Calculated properties

With LAK on r2SCAN geometries, we obtain for GaAs (F-43m) with Pb on 3.12% of the Ga sites (6.9×10²⁰ cm⁻³) (periodic array of neutral dopants, at the undoped r2SCAN lattice, no spin-orbit coupling) (remark: not checked against measurements; its carriers are neither clearly free nor bound) a calculated mean energy of the majority-spin in-gap impurity band above the valence band maximum of 1.25 eV, a calculated lower edge of the majority-spin in-gap impurity band relative to the VBM of 0.78 eV, a calculated top of the spin-up (majority) in-gap impurity band, referenced to the valence band top of 1.36 eV, an occupied fraction of the impurity-derived majority-spin gap states of 96 %, a proportion of the impurity-induced majority-spin gap states residing on lead of 27 % and a weight of the majority-spin in-gap impurity band on the neighbors of Pb of 46 %. Calculations on 2H-MoS2 (P63/mmc) with Cl on 6.25% of the S sites (2.3×10²¹ cm⁻³) (bulk layered crystal, periodic array of neutral dopants, at the undoped r2SCAN+rVV10 lattice, site symmetry 3m, no spin-orbit coupling) with LAK on r2SCAN+rVV10 geometries (remark: not checked against measurements; another form is close in energy, and other methods may prefer it; its carriers are neither clearly free nor bound) yield a calculated mean energy of the majority-spin in-gap impurity band above the valence band maximum of 0.83 eV, a calculated lower edge of the majority-spin in-gap impurity band relative to the VBM of 0.45 eV, a calculated top of the spin-up (majority) in-gap impurity band, referenced to the valence band top of 1.32 eV, an occupied fraction of the impurity-derived majority-spin gap states of 81 %, a proportion of the impurity-induced majority-spin gap states residing on chlorine of 8 % and a weight of the majority-spin in-gap impurity band on the neighbors of Cl of 77 %. Calculations on bulk AlAs (F-43m) in which C substitutes for 6.25% of the Al (N_C = 1.4×10²¹ cm⁻³) (neutral dopants on a regular lattice, r2SCAN cell of the dopant-free crystal, SOC off) with LAK on r2SCAN geometries (remark: not checked against measurements) yield a calculated mean energy of the majority-spin in-gap impurity band above the valence band maximum of 1.33 eV, a calculated lower edge of the majority-spin in-gap impurity band relative to the VBM of 1.03 eV, a calculated top of the spin-up (majority) in-gap impurity band, referenced to the valence band top of 1.43 eV, an occupied fraction of the impurity-derived majority-spin gap states of 96 %, a proportion of the impurity-induced majority-spin gap states residing on carbon of 23 % and a weight of the majority-spin in-gap impurity band on the neighbors of C of 43 %. Calculations on SnO2 (P42/mnm) with Mn on 4.17% of the Sn sites (1.1×10²¹ cm⁻³) (periodic array of neutral dopants, at the undoped r2SCAN lattice, no spin-orbit coupling) with TASK on r2SCAN geometries (remark: not checked against measurements) yield a calculated mean energy of the majority-spin in-gap impurity band above the valence band maximum of 1.93 eV, a calculated lower edge of the majority-spin in-gap impurity band relative to the VBM of 1.88 eV, a calculated top of the spin-up (majority) in-gap impurity band, referenced to the valence band top of 1.98 eV, an occupied fraction of the impurity-derived majority-spin gap states of 0.0 %, a proportion of the impurity-induced majority-spin gap states residing on manganese of 54 % and a weight of the majority-spin in-gap impurity band on the neighbors of Mn of 33 %. Calculations on ZnTe (F-43m) with In on 6.25% of the Zn sites (1.1×10²¹ cm⁻³) (periodic array of neutral dopants, at the undoped r2SCAN+rVV10 lattice, no spin-orbit coupling) with LAK on r2SCAN geometries (remark: not checked against measurements; its carriers are neither clearly free nor bound) yield a calculated mean energy of the majority-spin in-gap impurity band above the valence band maximum of 1.76 eV, a calculated lower edge of the majority-spin in-gap impurity band relative to the VBM of 1.44 eV, a calculated top of the spin-up (majority) in-gap impurity band, referenced to the valence band top of 1.84 eV, an occupied fraction of the impurity-derived majority-spin gap states of 100 %, a proportion of the impurity-induced majority-spin gap states residing on indium of 32 % and a weight of the majority-spin in-gap impurity band on the neighbors of In of 50 %. Calculations on heavily doped AlAs (F-43m) with 1.56% substitution of Al by Ge ([Ge] = 3.4×10²⁰ cm⁻³) (neutral dopants on a regular lattice, r2SCAN cell of the dopant-free crystal, SOC off) with LAK on r2SCAN geometries (remark: not checked against measurements) yield a calculated mean energy of the majority-spin in-gap impurity band above the valence band maximum of 1.85 eV, a calculated lower edge of the majority-spin in-gap impurity band relative to the VBM of 1.58 eV, a calculated top of the spin-up (majority) in-gap impurity band, referenced to the valence band top of 1.92 eV, an occupied fraction of the impurity-derived majority-spin gap states of 98 %, a proportion of the impurity-induced majority-spin gap states residing on germanium of 30 % and a weight of the majority-spin in-gap impurity band on the neighbors of Ge of 45 %. Calculations on cubic SrTiO3 (Pm-3m) doped with Mo on 3.7% of the Ti sites (6.2×10²⁰ cm⁻³) (periodic array of neutral dopants, at the undoped r2SCAN lattice, site symmetry 4/mmm, no spin-orbit coupling) with r2SCAN (remark: not checked against measurements; another form is close in energy, and other methods may prefer it; its carriers are neither clearly free nor bound) yield a calculated mean energy of the majority-spin in-gap impurity band above the valence band maximum of 1.95 eV, a calculated lower edge of the majority-spin in-gap impurity band relative to the VBM of 1.78 eV, a calculated top of the spin-up (majority) in-gap impurity band, referenced to the valence band top of 2.06 eV, an occupied fraction of the impurity-derived majority-spin gap states of 96 %, a proportion of the impurity-induced majority-spin gap states residing on molybdenum of 54 % and a weight of the majority-spin in-gap impurity band on the neighbors of Mo of 14 %. With TASK on r2SCAN geometries, we obtain for InGaZnO4 (R3m) with Pb on 6.25% of the Ga sites (7.7×10²⁰ cm⁻³) (crystal with Ga and Zn in separate layers, periodic array of neutral dopants, at the undoped r2SCAN lattice, no spin-orbit coupling) (remark: not checked against measurements) a calculated mean energy of the majority-spin in-gap impurity band above the valence band maximum of 1.50 eV, a calculated lower edge of the majority-spin in-gap impurity band relative to the VBM of 1.36 eV, a calculated top of the spin-up (majority) in-gap impurity band, referenced to the valence band top of 1.53 eV, an occupied fraction of the impurity-derived majority-spin gap states of 100 %, a proportion of the impurity-induced majority-spin gap states residing on lead of 35 % and a weight of the majority-spin in-gap impurity band on the neighbors of Pb of 49 %. With HSE06 on r2SCAN geometries, we obtain for InGaZnO4:Pb (R3m, 25% substitution on the Ga site, [Pb] = 3.1×10²¹ cm⁻³) (Ga and Zn ordered into separate layers, periodic impurities in the neutral charge state, lattice vectors from r2SCAN before doping, SOC off) (remark: not checked against measurements; its carriers are neither clearly free nor bound) a calculated mean energy of the majority-spin in-gap impurity band above the valence band maximum of 2.39 eV, a calculated lower edge of the majority-spin in-gap impurity band relative to the VBM of 1.32 eV, a calculated top of the spin-up (majority) in-gap impurity band, referenced to the valence band top of 2.71 eV, an occupied fraction of the impurity-derived majority-spin gap states of 96 %, a proportion of the impurity-induced majority-spin gap states residing on lead of 37 % and a weight of the majority-spin in-gap impurity band on the neighbors of Pb of 48 %. Calculations on heavily doped AlP (F-43m) with 1.56% substitution of P by Si ([Si] = 3.8×10²⁰ cm⁻³) (neutral impurities periodically arranged on sites of -43m symmetry, undoped crystal's r2SCAN cell dimensions, no spin-orbit interaction) with r2SCAN (remark: not checked against measurements; another form is close in energy, and other methods may prefer it; its carriers are neither clearly free nor bound; the valence band edge is ill-defined) yield a calculated mean energy of the majority-spin in-gap impurity band above the valence band maximum of 0.08 eV, a calculated lower edge of the majority-spin in-gap impurity band relative to the VBM of -0.05 eV, a calculated top of the spin-up (majority) in-gap impurity band, referenced to the valence band top of 0.18 eV, an occupied fraction of the impurity-derived majority-spin gap states of 99 %, a proportion of the impurity-induced majority-spin gap states residing on silicon of 16 % and a weight of the majority-spin in-gap impurity band on the neighbors of Si of 12 %. Calculations on C-doped GaAlAs2 (P-4m2, 3.12% of Ga sites substituted, 3.4×10²⁰ cm⁻³) (ordered-alloy model without spin-orbit coupling, periodic arrangement of neutral dopant atoms, undoped bulk r2SCAN cell dimensions) with TASK on r2SCAN geometries (remark: not checked against measurements) yield a calculated mean energy of the majority-spin in-gap impurity band above the valence band maximum of 1.28 eV, a calculated lower edge of the majority-spin in-gap impurity band relative to the VBM of 0.90 eV, a calculated top of the spin-up (majority) in-gap impurity band, referenced to the valence band top of 1.39 eV, an occupied fraction of the impurity-derived majority-spin gap states of 74 %, a proportion of the impurity-induced majority-spin gap states residing on carbon of 22 % and a weight of the majority-spin in-gap impurity band on the neighbors of C of 38 %.